Computed values

| Formula | Symmetry | System | Functional | Remark | Result |
|---|---|---|---|---|---|
| thermal atomic layer deposition of CoSi from Co(CO)3(NO) followed by Si2H6 on the mixed Co/Si-terminated CoSi(100) surface | - | doses: 10 Pa for 2 s then 100 Pa for 10 s, with 5 s purges | a mean-field microkinetic model on optB88-vdW//rev-vdW-DF2 (worse than guessing on published processes) | this model missed its lab check; growth from the precursor alone may be false; the model has no sink for the precursor's carbon, so any that stays limits growth; saturation is unsure, as dense layers rebuild the surface; no growth of CoSi, with solid Si3N4 favoured; that may be false, as this functional puts deposition too far uphill | net Co atom uptake per ALD cycle at 100 °C 0.00 atoms/nm²; net Si atom uptake per ALD cycle at 100 °C 0.00 atoms/nm² |
| amorphous SiO2 with 4.1 OH per nm² | - | reaction [C2H3O2]* + HfCp2Cl2 → Cl* + [C2H3O2]Hf(C5H5)2Cl (HfCp2Cl2 = dichlorobis(cyclopentadienyl)hafnium) at a full inhibitor layer of acetic acid (bound by AcOH + OH* → C2H3O2* + H2O; 3.4 per nm²), less one molecule per cell,, 1.45 nm² cell, gas at 10 Pa | transition-state theory on HSE06-D3(BJ)//r2SCAN+rVV10 | not checked against measurements; one patch of a glass that a learned potential made; the slab has a lower form; with estimated vibrations | lg(r_net / s⁻¹) per site, competing pathways excluded, T = 150 °C -19.8; lg(r_net / s⁻¹) per site, competing pathways excluded, T = 250 °C -16.5; lg(r_net / s⁻¹) per site, competing pathways excluded, T = 350 °C -14.2 |
| SiC | P63mc | carbon substituting for silicon at a double Shockley-type stacking fault on (0001), (6,2) in Zhdanov notation,, 4H stacking, Zhdanov numbers ordered toward the Si-polar face, net charge 0, vs. its bulk k site | PBEsol on rescaled r2SCAN geometries (VASP) | not checked against measurements | site energy at 0.9 Å from the fault center toward the anion face (cubic stacking) 0.013 eV; site energy ΔE in a cubic stacking environment, 1.6 Å from the centre of the planar defect towards the cation-terminated face 0.014 eV |
| amorphous InGaZnO4 film surface with an areal OH density of 6.9/nm² | - | reaction HfCl4 → HfCl3* + Cl* at a full inhibitor layer of (dimethylamino)trimethylsilane (bound by SiMe3(NMe2) + H* → SiC3H9* + C2H7N; 3.4 per nm²), 1.16 nm² surface unit cell | ωB97M-V//r2SCAN+rVV10 | not checked against measurements; one patch of a glass that a learned potential made; the slab has a lower form | energy of the adsorbed products relative to the separated reactants 0.33 eV |
| c-Si | - | Zr at an interstitial site, charge +2, spin 1, about C3v symmetry, nucleus: Zr with 10 Si at 2.52 to 2.85 Å, part of the defect and with the most spin | hybrid DFT (HSE06) | - | Voronoi spin population of the atom 0.686 electrons; Ns↑ − Ns↓ in the atom's PAW sphere 0.041 electrons; d-orbital spin population in the atom's PAW sphere 0.415 electrons |
| As in place of one N atom in the top plane of the TiN(100) surface | - | optimized geometry has As off its nominal site | rev-vdW-DF2 | this method missed its lab check on pure metals | substitution energy (As taken from gaseous AsH3 minus 3/2 H2, N returned to gaseous NH3 minus 3/2 H2) -0.55 eV |
| dissociative electron attachment to gas-phase ZnCl(OH) forming OH⁻ and ZnCl | - | - | PBE0-D3(BJ)//ωB97X-D3(BJ) | not checked against measurements | 0 K thermochemical limit for the reaction 2.39 eV |
| chlorinated m-HfO2(-111), Cl areal density 9.2 × 10¹⁴ cm⁻² | - | reaction Hf(OiPr)* + 3 Cl* → Hf vacancy + HfCl3(OiPr)(g) at a top Hf atom (originally bonded to 4 O and 3 Cl), surface unit cell of 1.31 nm² | rev-vdW-DF2//r2SCAN+rVV10 | not checked against measurements; a state may be metastable; includes the strain of a crowded layer; may include a rearrangement of the surface | E_des(etch product) 1.47 eV |
| Ca5Ag3 | I4/mcm | r2SCAN structure | DFT (r2SCAN) | - | average carrier speed at the Fermi level 4.63 ×10⁵ m/s |
| bare Cu(111) | - | tetrakis(dimethylamido)hafnium adsorbed on a full inhibitor layer of CF3COOH (bound by CF3COOH → C2O2F3* + ½ H2; 6.1 per nm²), 1.48 nm² cell | transition-state theory on rev-vdW-DF2//r2SCAN+rVV10 | not checked against measurements; the adsorbed precursor is ionized, so this holds only at about one per cell; with estimated vibrations | activation energy of non-dissociative desorption at 250 °C (Arrhenius) 0.84 eV; log10 of the molecular desorption rate constant in s⁻¹ at 150 °C 9.1; log10 of the molecular desorption rate constant in s⁻¹ at 250 °C 11.0; log10 of the molecular desorption rate constant in s⁻¹ at 350 °C 12.3 |
| gas-phase ion-pair formation e⁻ + CrO2H(OiPr) → CrO2(OiPr)⁺ (rearranged) + H⁻ + e⁻ | - | - | B2GP-PLYP-D3(BJ)//ωB97X-D3(BJ) | not checked against measurements | 0 K thermochemical limit for the reaction 9.83 eV |
| Ca/O co-doped AlN (8.33% Ca on metal sites, 8.33% O on anion sites) constrained to the flat-layered hexagonal geometry | - | cell and ions relaxed to zero stress, single Al44Ca4N44O4 SQS cell | r2SCAN+rVV10 | - | average AIM (Bader) charge of Al 2.52 e; average AIM (Bader) charge of Ca 1.42 e; average AIM (Bader) charge of N -2.49 e; average AIM (Bader) charge of O -1.73 e |
| Mo | Im-3m | Mo vacancy at the 1/2⟨111⟩ edge dislocation, Burgers vector 1/2⟨111⟩, line along ⟨112⟩, glide plane (110), one defect per 7.7 Å of line | RPBE on PBEsol geometries | the same calculation in r2SCAN missed its lab check in other metals | defect–dislocation binding energy, positive for attraction 1.92 eV |
| pre-reaction complex of the gas-phase oxidative addition RhCl(PF3) + N2H4 → Rh(NH2)2Cl(PF3) | - | spin triplet | r2SCAN-D4//ωB97X-D3(BJ) | not checked against measurements | H − H(separated reactants) at 298 K -115.4 kJ/mol |
| gaseous IrH(PF3)2 | - | name: hydridobis(trifluorophosphine)iridium | binary-encounter-Bethe (BEB) theory on Hartree-Fock orbitals with an ωB97M-V threshold | not checked against measurements; Hartree-Fock's electronic state may differ from DFT's | rate coefficient for ionization by electron impact (Maxwell–Boltzmann distribution, k_BT_e = 2 eV) 4.6e-16 m³/s; rate coefficient for ionization by electron impact (Maxwell–Boltzmann distribution, k_BT_e = 3 eV) 3.1e-15 m³/s; rate coefficient for ionization by electron impact (Maxwell–Boltzmann distribution, k_BT_e = 5 eV) 1.8e-14 m³/s; rate coefficient for ionization by electron impact (Maxwell–Boltzmann distribution, k_BT_e = 10 eV) 9.4e-14 m³/s |
| Al2MgO4 spinel | - | Cr incorporated on the Mg sublattice | r2SCAN with HSE06 band edges | such peaks were too low in GaN; this method missed its lab check on levels | PL peak position for radiative hole capture by the 0 charge state 2.86 eV |